First-principles data

At the r²SCAN level, zinc blende MnSe shows a magnetic moment per atom of 0.00 μB/atom.
At the r²SCAN level, sternbergite (AgFe₂S₃) shows a magnetic moment per atom of 0.00 μB/atom.
According to r2SCAN+U, YFeTeO₆ (P-31c) has a magnetic moment per atom of 0.00 μB/atom.
At the r2SCAN+U level, Cs₂LiMnO₄ (Cmc2₁) shows a magnetic moment per atom of 0.00 μB/atom.
According to r2SCAN+U+rVV10, TiOCl (Pmmn) has a magnetic moment per atom of 0.00 μB/atom.
Experimentally, Fe3Si (Fm-3m) has a saturation moment per atom of 1.15 μB (D0_3, polycrystal, 300 K, MPMS magnetometry). According to r²SCAN, Fe3Si (Fm-3m) has a magnetic moment per atom of 1.64 μB/atom.
At the r2SCAN+U level, SnMoF₅ (C2/c) shows a magnetic moment per atom of 0.00 μB/atom.
At the r²SCAN level, Ca₂Ru₇O₁₈ (P-1) shows a magnetic moment per atom of 0.00 μB/atom.